Crystal; Symmetry; System; Theory; Remark; Transition level above valence band (0/-1) [eV]; Transition level below conduction band (0/-1) [eV]
ordered Ga₀.₅Al₀.₅Sb; #115; titanium incorporated on the gallium sublattice (TiGa), an ordered alloy; DD-RSH-CAM; "spin-orbit coupling matters here, and is left out; less sure for a partly filled d or f shell; this method missed its lab check"; 0.59; 0.57